First-principles data

At the HSE06 on r2SCAN geometries level, a Ga atom (bonded to 4 O; 2.67 Å from the defect) at an O vacancy holding two H (charge +2; as one H on metal and a hydroxyl; the missing O was bonded to 3 In and 1 Zn; nearest metals In at 2.0 Å, In at 2.3 Å, In at 2.4 Å, Zn at 2.4 Å and Zn at 3.0 Å) in amorphous InGaZnO4 (remark: such values missed their lab check; a learned potential made the glass) shows a quadrupole coupling C_Q of ⁷¹Ga of 19.2 MHz.